DFT results

the aqueous [Pb(C₂H₇NO)(H₂O)₄]²⁺ ion (distorted pentagonal pyramidal, singlet, ligand bound by 1 alcohol OH and 1 amine N, protonated at coordinated alcohol O; ligand, in any protonation state: ethanolamine) was studied in ωB97M-V/SMD//B3LYP-D4 with no outer waters, where its IAO partial charge of Pb equals 1.27 e, its intrinsic atomic orbital charge on the ethanolamine ligand equals 0.35 e, its IAO charge per coordinated H2O (avg.) equals 0.09 e and its IAO charge on the most positive H equals 0.424 e.

aqueous [Pb(C2H6O7P2)(H2O)3] (roughly square pyramidal, singlet, ligand bound by 2 phosphoryl O, protonated at alcohol O and phosphoryl O ×2; ligand, in any protonation state: 1-hydroxyethane-1,1-diphosphonate) was studied in ωB97M-V/SMD//B3LYP-D4 with no outer waters, where its IAO partial charge of Pb equals 1.32 e, its intrinsic atomic orbital charge on the 1-hydroxyethane-1,1-diphosphonate ligand equals -1.44 e, its IAO charge per coordinated H2O (avg.) equals 0.04 e and its IAO charge on the most positive H equals 0.433 e.

Within ωB97M-V/SMD//B3LYP-D4 with no outer waters, the aqueous [Pb(NH₃)₄(H₂O)]²⁺ ion (roughly square pyramidal, singlet) is found to have an IAO partial charge of Pb of 1.18 e, an average intrinsic atomic orbital (IAO) charge per ammonia ligand of 0.19 e, an IAO-derived charge of the aquo ligand of 0.07 e and an IAO charge on the most positive H of 0.417 e.

the uncharged aqueous species [Pb(HO₂)(H₂O₂)(OH)] (distorted trigonal pyramidal, singlet, ligand bound by 1 O and 1 OH, protonated at O ×2 and coordinated O; ligand, in any protonation state: peroxide) was studied in ωB97M-V/SMD//B3LYP-D4 with no outer waters, where its IAO partial charge of Pb equals 1.30 e, its intrinsic atomic orbital (IAO) charge of the HO₂ ligand equals -0.69 e, its intrinsic atomic orbital (IAO) charge of the H₂O₂ ligand equals -0.05 e, its hydroxide ligand IAO charge equals -0.56 e and its IAO charge on the most positive H equals 0.430 e.